DFT results

| formula | space group | system | method | strain averaged over the two transverse directions [%] |
|---|---|---|---|---|
| hexagonal close-packed Ru | - | ε_[11̄00] = -1%, uniaxial | r²SCAN | 0.235 |
| In1 Li1 Te2 | P3̄m1, No. 164 | ε_[112̄0] = -1.5%, uniaxial | HSE | 0.455 |
| 1T-HfS₂ | P3̄m1, No. 164 | ε_[112̄0] = -1.5%, uniaxial | r²SCAN+D3(BJ) | 0.261 |
| C5 Mo2 Si3 | R3m, No. 160 | ε_[0001] = -1%, uniaxial | r²SCAN | 0.207 |
| Mo3 S4 Te4 Ti1 | P3m1, No. 156 | ε_[112̄0] = -1%, uniaxial | r²SCAN+D3(BJ) | 0.281 |
| Be1 Te2 Zn1 | P4̄m2, No. 115 | ε_[001] = +0.75%, uniaxial | r²SCAN | -0.240 |
| tetragonal SiS2 | I-42d | -1.5% uniaxial strain along [001] | r²SCAN | 0.786 |
| Ge1 Ni1 Pd1 | P4/nmm, No. 129 | ε_[110] = +1%, uniaxial | r²SCAN | -0.274 |
| Ga1 In1 N2 | P3m1, No. 156 | ε_[0001] = -2%, uniaxial | r²SCAN | 0.548 |
| O1 Zn1 | R3m, No. 160 | ε_[0001] = +4.5%, uniaxial | r²SCAN | -1.409 |
| CuAu-I-type MnPd | - | ε_[001] = +3%, uniaxial | r²SCAN | -1.283 |
| Al5 B1 N6 | P31m, No. 157 | ε_[0001] = +1%, uniaxial | r²SCAN | -0.189 |